[r2SCAN with semicore states] amorphous ternary oxide containing indium and gallium in a mole ratio of 1 to 5, O atom (bonded to 1 In and 2 Ga at 1.86 to 2.08 Å), defect-free, quenched sample 6 (remark: such values missed their lab check; a learned potential made the glass): ¹⁷O quadrupole coupling C_Q (eQV_zz/h) = 5.11 MHz
[HSE06 on r2SCAN geometries] amorphous In-Ga-Zn-O (In:Ga:Zn = 3:2:1), O atom (bonded to 2 In and 2 Ga; 2.78 Å from the defect) at an O vacancy holding two H (charge 0; as two H on metals; the missing O was bonded to 2 In and 1 Ga; nearest metals Ga at 2.0 Å, In at 2.0 Å, In at 2.2 Å, Ga at 3.2 Å and Ga at 3.4 Å) (remark: such values missed their lab check; a learned potential made the glass): ¹⁷O quadrupole coupling C_Q (eQV_zz/h) = -1.41 MHz
[r²SCAN] amorphous ternary oxide containing gallium and zinc in a mole ratio of 1 to 5, O atom (bonded to 1 Ga and 2 Zn; 3.22 Å from the defect) at interstitial H (charge +1; as a hydroxyl; nearest metals Zn at 2.3 Å, Zn at 2.4 Å, Zn at 2.4 Å, Ga at 2.6 Å and Zn at 3.1 Å) (remark: such values missed their lab check; a learned potential made the glass; includes a lasting rearrangement of the glass): ¹⁷O quadrupole coupling C_Q (eQV_zz/h) = 4.21 MHz, η (EFG) = 0.71
[r2SCAN with semicore states] amorphous In-Zn oxide (In:Zn = 2:1), O atom (bonded to 3 In and 1 Zn at 1.98 to 2.19 Å), defect-free, quenched sample 6 (remark: such values missed their lab check; a learned potential made the glass): ¹⁷O quadrupole coupling C_Q (eQV_zz/h) = 3.58 MHz
[r²SCAN] amorphous In-Ga-Zn-O (In:Ga:Zn = 2:1:3), O atom (bonded to 2 Ga and 1 Zn; 3.08 Å from the defect) at interstitial H (charge -1; as a hydroxyl; nearest metals Zn at 2.3 Å, Zn at 2.4 Å, Ga at 2.7 Å, Zn at 2.9 Å and Ga at 3.0 Å) (remark: such values missed their lab check; a learned potential made the glass; it may ionize in a larger cell; metals trap two of the electrons, and in HSE06 such forms are almost never as stable as charge +1): ¹⁷O quadrupole coupling C_Q (eQV_zz/h) = 5.40 MHz, η (EFG) = 0.46
[LAK on r2SCAN geometries] amorphous In-Ga-Zn-O (In:Ga:Zn = 1:4:1), O atom (bonded to 2 In, 1 Ga and 1 Zn at 1.94 to 2.17 Å), defect-free, quenched sample 4 (remark: such values missed their lab check; a learned potential made the glass): ¹⁷O quadrupole coupling C_Q (eQV_zz/h) = -2.91 MHz
[LAK on r2SCAN geometries] amorphous In-Ga-Zn-O (In:Ga:Zn = 1:3:6), O atom (bonded to 1 Ga and 3 Zn at 1.91 to 2.07 Å), defect-free, quenched sample 5 (remark: such values missed their lab check; a learned potential made the glass): ¹⁷O quadrupole coupling C_Q (eQV_zz/h) = -1.85 MHz
[HSE06 on r2SCAN geometries] amorphous In-Zn oxide (In:Zn = 5:1), O atom (neighbours In at 2.15 Å (which has 6 O), In at 2.16 Å (5 O), In at 2.18 Å (6 O), In at 2.31 Å (5 O); 2.44 Å from the defect) at an O vacancy holding one H (charge +1; as H on metal; the missing O was bonded to 4 In; nearest metals In at 2.1 Å, In at 2.2 Å, In at 2.2 Å, In at 2.4 Å and In at 3.8 Å) (remark: such values missed their lab check; a learned potential made the glass; includes a lasting rearrangement of the glass): ¹⁷O quadrupole coupling C_Q (eQV_zz/h) = 2.42 MHz, η (EFG) = 0.30
[r²SCAN] amorphous ternary oxide containing indium and gallium in a mole ratio of 2 to 1, O atom (bonded to 3 In and 1 Ga; 3.12 Å from the defect) at an O vacancy (charge 0; the missing O was bonded to 2 In and 1 Ga; nearest metals Ga at 1.6 Å, In at 2.0 Å, In at 2.6 Å, In at 3.1 Å and In at 3.4 Å) (remark: such values missed their lab check; a learned potential made the glass): ¹⁷O quadrupole coupling C_Q (eQV_zz/h) = 3.01 MHz, η (EFG) = 0.74
[LAK on r2SCAN geometries] amorphous ternary oxide containing gallium and zinc in a mole ratio of 5 to 1, O atom (bonded to 3 Ga; 2.05 Å from the defect) at interstitial H (charge +1; as a hydroxyl; nearest metals Ga at 2.3 Å, Ga at 2.4 Å, Ga at 2.7 Å, Ga at 2.9 Å and Ga at 3.1 Å) (remark: such values missed their lab check; a learned potential made the glass): ¹⁷O quadrupole coupling C_Q (eQV_zz/h) = 4.37 MHz
[HSE06 on r2SCAN geometries] amorphous ternary oxide containing gallium and zinc in a mole ratio of 2 to 1, O atom (bonded to 3 Ga; to 3 Ga and 1 Zn without the defect; 3.39 Å from the defect) at interstitial H (charge +1; as a hydroxyl; nearest metals Ga at 2.4 Å, Ga at 2.4 Å, Ga at 2.6 Å, Ga at 2.9 Å and Ga at 2.9 Å) (remark: such values missed their lab check; a learned potential made the glass; includes a lasting rearrangement of the glass): ¹⁷O quadrupole coupling C_Q (eQV_zz/h) = 4.82 MHz
[r²SCAN] amorphous In-Ga-Zn-O (In:Ga:Zn = 2:3:1), O atom (bonded to 1 In and 2 Ga; 3.47 Å from the defect) at interstitial H (charge -1; as a hydroxyl; nearest metals Ga at 2.6 Å, Ga at 2.6 Å, Ga at 2.8 Å, Ga at 3.4 Å and Zn at 3.4 Å) (remark: such values missed their lab check; a learned potential made the glass; it may ionize in a larger cell; metals trap two of the electrons, and in HSE06 such forms are almost never as stable as charge +1): ¹⁷O quadrupole coupling C_Q (eQV_zz/h) = 5.12 MHz, η (EFG) = 0.63